SnIn<sub>2</sub>Se<sub>3</sub> in P-3m1 / r2SCAN+rVV10 / net magnetic moment 0.00 μB per atom
SrY3Te4 in I4/mmm / r2SCAN, from the optical spectrum / plasma energy of the free electrons 4.37 eV
BiTl in P-6m2 / r2SCAN+rVV10 / lowest optical vibration at Γ -54 cm⁻¹ / highest vibration at Γ, without the longitudinal shift 82 cm⁻¹
NdLu3Ti4O14 in R32 / GGA-PBEsol (remark: 4f moments left out) / net magnetic moment 0.00 μB per atom
Ti<sub>2</sub>DyLaO<sub>5</sub>S<sub>2</sub> in C2/m / HSE (remark: 4f levels left out) / calculated least direct gap 2.01 eV / calculated band gap with spin-orbit coupling 1.96 eV
Lu<sub>2</sub>CN in R-3m / G₀W₀@r2SCAN / lifetime of electrons at 2 eV by G0W0 6.3 fs / inelastic mean free path of electrons at 2 eV by G0W0 5.9 nm / inelastic mean free path of electrons at 5 eV by G0W0 2.2 nm / lifetime of holes at 2 eV by G0W0 3.0 fs / inelastic mean free path of holes at 2 eV by G0W0 0.5 nm
BeSeO<sub>4</sub> in P3<sub>1</sub>21 / r2SCAN+rVV10 / calculated band gap 4.84 eV
ordered Sn<sub>0.5</sub>Si<sub>0.5</sub>F<sub>3</sub> in R-3m / r²SCAN / quadrupole splitting of ¹¹⁹Sn 0.15 mm/s